r2SCAN run on ZnBa4 (Pm-3m) finished: real relative permittivity (n² − k²) at 633 nm = -4.5, imaginary permittivity ε″ at 633 nm = 7.4